| formula | space group | system | method | arithmetic mean of the Voigt and Reuss shear moduli [GPa] | E<sub>Hill</sub> [GPa] | VRH Poisson's ratio | speed of sound (longitudinal, polycrystalline) [km s⁻¹] | speed of sound (shear waves, polycrystal) [km s⁻¹] | Debye characteristic temperature from elastic data [K] |
|---|---|---|---|---|---|---|---|---|---|
| Cu2ScAlO4 | P-6m2 | 2 + 2 superlattice | MACE-MPA-0 (machine-learned potential) | 49.92 | 133.6 | 0.338 | 6.616 | 3.273 | 481.6 |